Co2FeGa3 [P4/mmm] by PET-OMat-S (machine-learned potential) => min. optical phonon freq. at Γ (imag. as negative) 117.9 cm⁻¹
ClLiO2 [Cmcm] by vdW-DF2 => min. optical phonon freq. at Γ (imag. as negative) 55.22 cm⁻¹
Al3AuCoHf3Pd [P-6] by PET-OMat-S (machine-learned potential) => min. optical phonon freq. at Γ (imag. as negative) 79.28 cm⁻¹
C6H2B2F2Se4 [P-1] by r2SCAN+D3(BJ)-ATM => min. optical phonon freq. at Γ (imag. as negative) 29.48 cm⁻¹, mean electronic dielectric constant ε_∞ 3.455, direction-averaged n(0) 1.859